Simulation summary

| Compound | Symmetry | System | Functional | Remark | Result |
|---|---|---|---|---|---|
| Ni6In2C | Fm-3m | neutral In vacancy, 36-atom cell | TM | - | electronic density of states near the Fermi level (within about 0.4 eV) 0.509 states/eV per atom |
| PuO2 | Fm-3m | Cl substituting for O, 1 in 16 | TM | doubtful | electronic density of states near the Fermi level (within about 0.4 eV) 0.879 states/eV per atom; spin polarization P close to the Fermi level 100 % |